{"formula": "Se3TeZn4", "sg": "No. 8", "xc": "PBEsol", "remark": "doubtful", "static relative permittivity": 11}
{"formula": "ClLuO4Sb2", "sg": "No. 123", "case": "biaxial ε_∥ = +2.4%, (100) plane", "xc": "r2SCAN+D3(BJ)", "static relative permittivity": 44}
{"formula": "Al3AsInP3", "sg": "No. 156", "case": "in the GaAl3P3As lattice", "xc": "r2SCAN+D3(BJ)", "static relative permittivity": 10}
{"formula": "BiInO6SbY", "sg": "No. 146", "case": "P = 2 GPa", "xc": "r2SCAN", "static relative permittivity": 14}